Simulation summary

Within r2SCAN+SOC, holes in cadmium diphosphate (Cd₂P₂O₇) [#2] is found to have a Seebeck coefficient S at T = 300 K and doping concentration 1e+18 cm⁻³ of 664 μV K⁻¹, a Seebeck coefficient S at T = 300 K and doping concentration 1e+19 cm⁻³ of 466 μV K⁻¹, a Seebeck coefficient S at T = 300 K and doping concentration 1e+20 cm⁻³ of 271 μV K⁻¹ and a Seebeck coefficient S at T = 300 K and doping concentration 1e+21 cm⁻³ of 107 μV K⁻¹. Holes in BaMg2Si2 [I4/mmm] was studied in HSE06+SOC, where its Seebeck coefficient S at T = 300 K and doping concentration 1e+18 cm⁻³ equals 5 μV K⁻¹, its Seebeck coefficient S at T = 300 K and doping concentration 1e+19 cm⁻³ equals 5 μV K⁻¹, its Seebeck coefficient S at T = 300 K and doping concentration 1e+20 cm⁻³ equals 6 μV K⁻¹ and its Seebeck coefficient S at T = 300 K and doping concentration 1e+21 cm⁻³ equals 11 μV K⁻¹.